When MgY₂Te₄ (space group #187) (+2% biaxial strain in the (0001) plane) is calculated with MACE-MPA-0 (machine-learned potential), the wavenumber of the lowest-lying optical phonon at the Brillouin zone centre (negative if imaginary) is 35.83 cm^-1.
We ran PW91+U on an isolated sheet of Cu₂WS₄ (+1% uniaxial strain in its plane, at right angles to a shortest lattice vector) and found that its me* is 1.24 m₀.
When ordered Ge₁.₅Si₁.₅N₄ (space group #6) (-0.75% biaxial strain in the (100) plane) is calculated with PBEsol, the V/N is 11 Å³/atom.
We ran PBE+D3(BJ) on V₃S₄Se₂ (space group #164) and found that its D_calc is 4.777 g cm⁻³, its average distance from each atom to its closest neighbor is 2.364 Å, its a is 3.196 Å, its length of lattice vector c is 17.26 Å and its average of the 6 shortest interatomic distances from the V site is 2.380 Å.
We ran PBEsol on Al₄SnO₈ (space group #12) (+1.5% biaxial strain in the (001) plane, other dimensions held) and found that its computed VBM–CBM gap is 3.3 eV.
When PSbO₄ (space group #65) is calculated with r²SCAN, the density of states within about 0.2 eV of the Fermi energy is 0.052 states/eV per atom.
When ScNbO₄ (space group #115) is calculated with PBE, the reciprocal of the direction-averaged inverse hole effective mass is 1.404 m₀.
When ordered In₀.₅Ga₁.₅O₃ (space group #8) (+2.25% uniaxial strain along [010]) is calculated with GFN1-xTB (tight binding), the ΔE vs. the undeformed cell is 3.377 meV/atom and the uniaxial stress (+ tensile, − compressive) is 3.988 GPa.